First-principles data

Within r²SCAN, CuZnS2 (P-4m2) is found to have a mean Bader charge (Cu) of 0.66 e, a mean Bader charge (Zn) of 0.94 e and a mean Bader charge (S) of -0.80 e.
KLuCr$_{2}$O$_{8}$ (P$\bar{3}$m1, no. 164) was studied in r²SCAN, where its mean Bader charge (K) equals 0.90 e, its mean Bader charge (Lu) equals 2.31 e, its mean Bader charge (Cr) equals 2.22 e and its mean Bader charge (O) equals -0.96 e.
ZrMn6Ge5Sb (P-6m2) was studied in r²SCAN, where its mean Bader charge (Zr) equals 1.56 e, its mean Bader charge (Mn) equals 0.27 e, its mean Bader charge (Ge) equals -0.59 e and its mean Bader charge (Sb) equals -0.21 e.
CaNi2AsP (I4mm) was studied in r²SCAN, where its mean Bader charge (Ca) equals 1.39 e, its mean Bader charge (Ni) equals -0.01 e, its mean Bader charge (As) equals -0.65 e and its mean Bader charge (P) equals -0.72 e.
Within r²SCAN+U, Tl$_{3}$Mn$_{2}$SnF$_{9}$ (P$\bar{3}$m1, no. 164) is found to have a mean Bader charge (Tl) of 0.87 e, a mean Bader charge (Mn) of 1.64 e, a mean Bader charge (Sn) of 1.67 e and a mean Bader charge (F) of -0.84 e.
Within r²SCAN, KSi$_{2}$N$_{3}$ (Cmc2$_{1}$, no. 36) is found to have a mean Bader charge (K) of 0.77 e, a mean Bader charge (Si) of 3.17 e and a mean Bader charge (N) of -2.37 e.
Zn3Ni4Sb2O12 (C2/c) was studied in r²SCAN+U, where its mean Bader charge (Zn) equals 1.34 e, its mean Bader charge (Ni) equals 1.32 e, its mean Bader charge (Sb) equals 3.00 e and its mean Bader charge (O) equals -1.27 e.
Na$_{5}$TlSe$_{4}$ (P2$_{1}$/m, no. 11) was studied in r²SCAN+rVV10, where its mean Bader charge (Na) equals 0.84 e, its mean Bader charge (Tl) equals 0.67 e and its mean Bader charge (Se) equals -1.22 e.